Calculated properties

According to r2SCAN+rVV10, a free-standing (001) slab of monoclinic (P21/c) Hf₀.₅Zr₀.₅O₂ with 6 cation layers (Hf and Zr in alternate planes, 2×1 cell, bare, doped with 1 Ge for Hf per 53 Å² cell, dopants in the middle layers) (remark: not checked against measurements) has an average ECN of Ge of 5.0, an average nearest-neighbor bond length of Ge of 1.882 Å, a mean QTAIM charge of Ge of 2.48 e and an average change in bond vectors far from the dopants of 0.05 Å.